Simulation summary

When an O atom (bonded to 1 In, 1 Ga and 1 Zn at 1.84 to 2.02 Å) in low-density non-crystalline InGaZnO4 (mass density 5.24 g/cm³) (melt-quench model no. 8, without defects) is calculated with r2SCAN with semicore states (remark: such values missed their lab check; a learned potential made the glass), the quadrupole coupling C_Q of ¹⁷O is 5.25 MHz.